Relaxed structures from a DFT study of these cases:
- bulk polar (Pca21) HfO2; stress-free
- bulk rock-salt TiN; stress-free
- a shorted capacitor of polar (Pca21) HfO2 (001) between Ti-ended TiN(111) electrodes; 8 cation planes thick, rock-salt TiN strained to fit the film, abrupt single-domain model

They can include metastable forms, forms that only their symmetry keeps from distorting, and reference structures, such as a clean host or a free molecule. Many lattices were held, and may come from another functional. Learned potentials proposed many of the starting structures, and made any amorphous part.

A periodic stack of film and electrode (48 Hf, 30 N, 102 O and 40 Ti atoms), relaxed in r2SCAN+rVV10 with its third lattice vector free:
220
Lattice="5.2214 0 0 0 15.0354 0 -2.2537 4.4016 30.2091" pbc="T T T"
Hf 5.2 5.086 0.03
Hf 2.586 7.754 0.01
O 3.447 1.074 0.684
O 3.473 6.114 0.75
O 3.465 11.059 0.706
O 0.848 11.706 0.698
O 0.814 1.728 0.792
O 0.868 6.691 0.775
O 1.46 14.141 1.05
O 4.09 3.718 1.119
O 1.48 9.109 1.108
O 4.081 13.703 1.065
O 1.504 4.067 1.191
O 4.105 8.713 1.218
Hf 0.232 12.748 2.403
Hf 2.832 15.107 2.404
Hf 0.235 2.735 2.476
Hf 2.853 5.073 2.461
Hf 0.246 7.736 2.484
Hf 2.864 10.084 2.462
O 4.562 1.051 3.177
O 1.97 1.725 3.207
O 4.609 6.053 3.196
O 2.006 6.767 3.198
O 4.586 11.088 3.186
O 1.974 11.77 3.16
O 3.888 3.706 3.699
O 1.287 4.104 3.719
O 3.903 8.725 3.728
O 1.291 9.125 3.691
O 3.877 13.735 3.655
O 1.265 14.118 3.652
Hf 2.506 12.764 4.945
Hf -0.111 15.091 4.946
Hf 2.507 2.729 4.979
Hf -0.099 5.067 4.987
Hf 2.515 7.751 4.987
Hf -0.1 10.089 4.978
O 3.379 1.038 5.692
O 0.753 1.746 5.676
O 3.369 6.05 5.682
O 0.756 6.775 5.674
O 3.369 11.074 5.674
O 0.769 11.783 5.681
O 4.065 3.695 6.228
O 1.453 4.098 6.234
O 4.068 8.724 6.237
O 1.456 9.126 6.227
O 4.07 13.721 6.217
O 1.459 14.132 6.216
Hf 0.235 2.722 7.488
Hf 2.849 5.064 7.487
Hf 0.239 7.753 7.487
Hf 2.85 10.095 7.489
Hf 0.249 12.769 7.487
Hf 2.858 15.082 7.488
O 1.994 1.748 8.178
O 4.608 6.041 8.169
O 1.997 6.777 8.17
O 4.609 11.068 8.179
O 1.988 11.789 8.211
O 4.595 16.064 8.214
O 3.904 3.693 8.738
O 1.295 4.095 8.741
O 3.907 8.721 8.745
O 1.297 9.124 8.742
O 3.91 13.717 8.77
O 1.299 14.133 8.772
Hf 2.511 2.723 9.994
Hf -0.104 5.06 9.985
Hf 2.508 7.755 9.99
Hf -0.095 10.089 9.998
Hf 2.5 12.78 10.036
Hf -0.113 15.073 10.035
O 0.75 1.755 10.676
O 3.353 6.035 10.657
O 0.742 6.777 10.663
O 3.366 11.062 10.683
O 0.758 11.786 10.743
O 3.366 16.066 10.747
O 4.055 3.695 11.241
O 1.445 4.093 11.247
O 4.064 8.719 11.25
O 1.448 9.118 11.251
O 4.058 13.712 11.325
O 1.45 14.143 11.326
Hf 0.227 2.719 12.485
Hf 2.843 5.067 12.479
Hf 0.233 7.724 12.49
Hf 2.844 10.095 12.486
Hf 0.267 12.767 12.577
Hf 2.875 15.103 12.59
O -0.62 6.014 13.145
O 2.007 6.788 13.134
O -0.623 11.049 13.227
O 2.038 11.811 13.234
O -0.573 16.044 13.234
O 1.971 16.807 13.215
O 3.883 3.683 13.751
O 1.266 4.102 13.768
O 3.89 8.7 13.754
O 1.299 9.123 13.763
O 3.967 13.69 13.883
O 1.342 14.166 13.884
Hf 2.453 2.823 15.035
Hf -0.169 5.014 15.019
Hf 2.462 7.731 15.001
Hf -0.128 9.991 14.994
Hf 2.475 12.824 15.113
Hf -0.15 15.082 15.134
O 3.364 16.112 15.544
O 0.692 6.777 15.553
O 0.891 11.637 15.628
O 3.329 6.036 15.676
O 3.638 11.298 15.992
O 0.944 16.602 16.063
O 3.942 3.65 16.272
O 1.304 4.111 16.315
O 3.91 8.765 16.263
O 1.354 9.074 16.32
O 1.223 13.96 16.445
O 3.845 13.886 16.473
Hf -0.094 12.434 17.349
Hf 0.108 7.647 17.438
Hf 2.483 15.41 17.373
Hf 2.726 10.099 17.548
Hf 2.816 5.098 17.578
Hf 0.17 2.83 17.729
O 3.784 6.758 18.235
O 3.812 16.669 18.183
O 1.289 6.295 18.285
O 1.279 11.251 18.251
O -0.736 4.423 18.592
O 3.808 11.479 18.665
O 1.143 16.256 18.726
O -0.087 9.049 18.844
O 1.821 3.788 18.919
O 2.629 8.828 19.084
O 0.246 13.392 19.105
O 2.882 14.433 19.118
Ti 1.079 5.473 20.149
Ti 3.655 7.112 20.199
Ti -1.408 16.144 20.212
Ti 3.701 3.992 20.323
Ti 1.11 8.645 20.346
Ti -1.381 10.082 20.282
Ti 1.128 11.713 20.283
Ti -1.425 13.091 20.278
Ti 1.184 14.685 20.289
Ti 1.166 17.573 20.404
N -0.647 5.562 21.332
N 1.969 7.051 21.327
N -0.663 8.547 21.432
N 2.027 10.131 21.37
N -0.552 11.623 21.407
N 2.004 13.128 21.408
N -0.61 14.634 21.417
N 1.994 4.081 21.493
N 2.071 16.11 21.454
N -0.582 17.601 21.49
Ti 0.236 4.086 22.617
Ti 2.849 5.604 22.601
Ti 0.247 7.075 22.567
Ti 2.862 8.613 22.607
Ti 0.263 10.132 22.589
Ti 2.903 11.615 22.586
Ti 0.28 13.124 22.618
Ti 2.897 14.601 22.604
Ti 0.261 16.116 22.681
Ti 2.92 17.585 22.653
N 1.115 5.578 23.83
N -1.5 7.074 23.82
N 1.12 8.575 23.818
N -1.478 10.105 23.817
N 1.155 11.617 23.829
N -1.478 4.084 23.867
N -1.462 13.12 23.853
N 1.144 14.623 23.879
N -1.462 16.11 23.891
N 1.146 17.615 23.876
Ti -0.621 8.58 25.022
Ti 2.003 4.085 25.11
Ti -0.6 5.584 25.091
Ti 1.993 7.076 25.075
Ti 1.995 10.089 25.058
Ti -0.607 11.605 25.076
Ti 2.02 13.124 25.076
Ti -0.604 14.609 25.14
Ti 2.029 16.104 25.15
Ti -0.598 17.624 25.15
N 2.841 8.59 26.237
N 0.289 10.102 26.207
N 2.903 11.594 26.238
N 0.294 4.071 26.316
N 2.857 5.581 26.285
N 0.222 7.079 26.282
N 0.262 13.109 26.309
N 2.874 14.609 26.324
N 0.255 16.105 26.342
N 2.909 17.626 26.356
Ti 1.083 8.59 27.348
Ti -1.429 10.083 27.309
Ti 1.185 11.606 27.334
Ti -1.429 4.134 27.416
Ti 1.08 5.567 27.433
Ti -1.583 7.098 27.4
Ti -1.528 13.095 27.447
Ti 1.175 17.593 27.419
Ti 1.161 14.606 27.476
Ti -1.465 16.112 27.48
O 2.079 10.063 28.504
O -0.535 11.509 28.509
O -0.626 5.707 28.667
O 1.823 7.169 28.689
O -0.777 8.572 28.776
O 1.839 13.01 28.811
Hf 0.211 7.061 30.102
Hf 2.892 4.503 30.167
Hf 2.877 14.507 30.153
Hf 0.283 17.071 30.156

A periodic stack of film and electrode (48 Hf, 30 N, 102 O and 40 Ti atoms), relaxed in r2SCAN+rVV10 with its third lattice vector free:
220
Lattice="5.2214 0 0 0 15.0354 0 1.9982 6.6615 30.2002" pbc="T T T"
Hf 5.013 4.915 0.03
Hf 2.406 12.627 0.019
O 0.803 6.584 0.67
O 3.411 10.955 0.658
O 3.407 0.913 0.775
O 0.796 1.592 0.775
O 3.44 6.024 0.806
O 0.833 11.516 0.802
O 3.964 8.543 1.044
O 1.355 8.996 1.046
O 1.384 4.011 1.15
O 3.996 13.528 1.147
O 3.971 3.506 1.223
O 1.365 14.033 1.215
Hf 5.341 7.569 2.397
Hf 2.731 9.972 2.393
Hf 0.18 2.563 2.479
Hf 2.759 4.92 2.485
Hf 5.372 12.62 2.479
Hf 2.788 14.978 2.477
O 4.527 0.912 3.236
O 1.916 1.597 3.241
O 4.508 5.922 3.215
O 1.87 6.607 3.164
O 4.484 10.929 3.153
O 1.902 11.622 3.204
O 3.77 8.586 3.629
O 1.161 8.955 3.628
O 3.812 3.573 3.746
O 1.206 3.955 3.725
O 3.818 13.589 3.715
O 1.202 13.971 3.736
Hf 2.417 7.6 4.937
Hf 5.027 9.938 4.933
Hf 2.434 2.598 5.014
Hf 5.034 4.919 4.999
Hf 2.427 12.624 4.989
Hf 5.048 14.952 5.008
O 0.685 1.613 5.727
O 3.283 5.915 5.693
O 0.682 6.62 5.679
O 3.291 10.917 5.668
O 0.668 11.63 5.669
O 3.293 15.935 5.713
O 3.987 8.564 6.19
O 1.374 8.973 6.189
O 3.983 13.581 6.243
O 3.985 3.562 6.273
O 1.372 3.968 6.265
O 1.377 13.983 6.252
Hf 5.387 2.602 7.528
Hf 2.774 4.929 7.516
Hf 5.374 7.601 7.473
Hf 2.765 9.93 7.462
Hf 5.377 12.611 7.49
Hf 2.766 14.958 7.511
O 4.52 5.908 8.215
O 1.905 6.629 8.188
O 4.513 10.909 8.177
O 1.913 11.634 8.172
O 4.526 15.931 8.204
O 1.912 16.657 8.234
O 3.816 8.564 8.73
O 1.207 8.972 8.731
O 3.826 3.561 8.797
O 1.219 3.972 8.799
O 3.824 13.581 8.755
O 1.209 13.982 8.753
Hf 2.422 7.603 9.998
Hf 5.028 9.928 9.986
Hf 2.425 12.613 9.992
Hf 5.042 14.954 10.01
Hf 2.422 2.614 10.057
Hf 5.027 4.918 10.05
O 3.275 5.908 10.745
O 5.887 6.639 10.688
O 3.276 10.907 10.687
O 5.88 11.641 10.665
O 3.279 15.921 10.692
O 5.89 16.656 10.745
O 3.976 3.552 11.33
O 1.365 3.979 11.337
O 3.969 8.567 11.254
O 1.363 8.976 11.264
O 3.977 13.581 11.264
O 1.365 13.979 11.255
Hf 5.366 7.602 12.499
Hf 2.77 9.936 12.51
Hf 5.373 12.591 12.489
Hf 2.757 14.949 12.493
Hf 2.789 4.943 12.592
Hf 5.403 17.629 12.58
O 4.579 5.876 13.213
O 1.889 6.66 13.228
O 4.533 10.885 13.171
O 1.918 11.652 13.152
O 4.511 15.901 13.223
O 1.964 16.674 13.208
O 3.817 8.548 13.789
O 1.183 8.985 13.806
O 3.799 13.557 13.784
O 1.207 13.972 13.768
O 3.884 3.524 13.854
O 1.267 3.993 13.877
Hf 2.359 7.71 15.038
Hf 2.385 12.572 15.022
Hf 4.994 14.841 14.997
Hf 5.007 4.907 15.111
Hf 4.968 9.932 15.062
Hf 2.422 17.646 15.089
O 3.297 5.965 15.489
O 5.988 16.528 15.541
O 3.202 10.849 15.6
O 5.849 11.647 15.658
O 3.545 16.134 16.004
O 6.13 6.408 16.065
O 3.859 8.535 16.343
O 3.857 13.593 16.342
O 1.281 13.988 16.311
O 3.805 3.683 16.382
O 1.184 3.786 16.419
O 1.199 8.962 16.394
Hf 2.421 5.229 17.289
Hf 5.073 17.294 17.265
Hf 5.353 12.625 17.535
Hf 2.736 9.839 17.649
Hf 2.648 14.857 17.632
Hf 5.225 7.643 17.679
O 4.164 5.977 17.95
O 4.021 11.298 18.121
O 1.49 16.426 18.107
O 1.427 11.301 18.463
O 4.072 16.144 18.631
O 2.872 19.055 18.904
Ti 3.971 5.723 19.925
Ti 6.527 10.145 20.143
Ti 3.89 11.665 20.073
Ti 1.352 13.16 20.108
Ti 6.474 16.142 20.068
Ti 3.906 17.712 20.112
Ti 1.342 7.192 20.185
Ti 3.908 8.652 20.191
Ti 3.95 14.652 20.155
Ti 1.344 19.175 20.15
N 2.199 5.642 21.231
N 4.779 10.172 21.219
N 2.199 11.644 21.248
N 2.154 17.659 21.203
N 4.761 19.198 21.209
N 4.813 7.139 21.286
N 2.182 8.682 21.297
N 4.809 13.14 21.25
N 2.199 14.68 21.258
N 4.814 16.197 21.253
Ti 5.629 5.652 22.448
Ti 3.055 7.124 22.447
Ti 5.671 11.656 22.437
Ti 3.06 13.161 22.448
Ti 5.672 14.65 22.414
Ti 3.049 16.211 22.417
Ti 3.058 19.2 22.433
Ti 5.65 8.667 22.473
Ti 3.061 10.171 22.478
Ti 5.688 17.675 22.465
N 3.917 14.655 23.646
N 6.523 16.184 23.65
N 3.932 5.644 23.698
N 6.548 7.138 23.694
N 3.929 8.658 23.713
N 6.534 10.17 23.719
N 3.932 11.654 23.705
N 6.535 13.148 23.689
N 3.918 17.693 23.68
N 6.537 19.194 23.698
Ti 2.213 5.597 24.936
Ti 4.821 7.138 24.903
Ti 2.21 8.663 24.901
Ti 4.765 13.169 24.928
Ti 2.167 14.726 24.867
Ti 4.766 16.124 24.876
Ti 2.142 17.663 24.923
Ti 4.785 19.151 24.94
Ti 4.828 10.204 24.955
Ti 2.185 11.692 24.963
N 3.062 7.141 26.038
N 5.675 8.663 26.037
N 5.636 14.675 26.046
N 3.028 16.174 26.043
N 3.051 10.183 26.136
N 3.078 13.173 26.108
N 5.686 17.671 26.111
N 5.66 20.66 26.136
N 5.679 11.65 26.229
N 3.063 19.191 26.221
Ti 6.55 13.274 27.207
Ti 3.892 14.715 27.185
Ti 6.52 16.125 27.187
Ti 3.936 17.574 27.202
Ti 6.519 7.186 27.256
Ti 3.908 8.619 27.257
Ti 6.516 10.057 27.426
Ti 3.9 20.786 27.433
Ti 4.048 11.466 27.574
Ti 6.658 19.388 27.566
O 2.314 12.082 28.383
O 4.778 13.291 28.36
O 2.162 17.562 28.358
O 4.912 18.787 28.359
O 3.02 7.285 28.505
O 5.63 8.526 28.504
O 4.892 15.938 28.546
O 2.288 14.919 28.563
O 3.103 9.859 28.68
O 5.707 20.994 28.689
O 5.406 10.886 29.006
O 2.788 19.965 29.007
Hf 4.506 9.227 30.15
Hf 4.443 14.236 30.121
Hf 7.058 16.628 30.123
Hf 7.115 21.632 30.15
